DFT results

1. monoclinic Pb8Se7Te (C2/m), +2% biaxial strain in (100), no Poisson relaxation: HSEsol theoretical smallest direct gap 0.752 eV
2. cubic ZnO (zinc(II) oxide) (F-43m), biaxial ε_∥ = -1%, (111) plane: DFT-HSE06 theoretical smallest direct gap 2.311 eV [lab value: unstrained ZnO (zinc blende, F-43m): band gap 3.27 eV]